Crystal; Symmetry; System; Functional; Remark; Work function Φ [eV]
(100) Pt₃Ti₃Ge₂Si surface; Imm2; 4.2 Å thick film; PBEsol; -; 4.20
Nb₂HfSe₆; C2/m; two-dimensional crystal, 2-layer stack; SG4; -; 5.06
Ti3Pt5; P4/mmm; (110) surface, 9.3 Å film; r2SCAN; -; 4.62
(100) SnZnTi₂ surface; I4/mmm; 8.0 Å thick film; r2SCAN; -; 4.11
In₂Ir; -; slab model of the (110) surface, ~9 Å thick; PBEsol; -; 4.38
(001) In₂PtBa surface; Cmcm; 12.0 Å thick film; PBEsol; -; 3.75
(010) Mo₄WNb surface; Cmm2; 4.5 Å thick film; r2SCAN+SOC; -; 4.52
(110) AuNiPd₂ surface; P4/mmm; 7.9 Å thick film; r2SCAN; -; 5.02
(110) CoMoTiHf surface; F4̄3m; 8.8 Å thick film; HSEsol; -; 4.30
(101) GaRu₄Sc₅ surface; P4/mmm; 9.4 Å thick film; LDA; -; 3.88
(101) Cr₈Mo surface; I4/mmm; 8.1 Å thick film; v2-sregTM; -; 4.18
(001) BiRuPb₂O₆ surface; P2₁/c; 12.5 Å thick film; LDA; "not the ground state; doubtful"; 4.14
(100) AuPtW surface; P4/nmm; 9.7 Å thick film; HSE06; -; 4.79
YNb2B6; P6/mmm; (10-10) surface, 4.7 Å film; HSE06; -; 4.86
(100) Sn₂La₂Sr surface; P4/mbm; 9.0 Å thick film; AM05; -; 1.97
(101̄0) Mo₂W₃Nb₄ surface; P3̄m1; 3.9 Å thick film; r2SCAN+SOC; -; 4.10